Computed values

cubic VPt (Pm-3m) was studied in HSE06, where its formation energy per atom equals -0.58 eV atom⁻¹.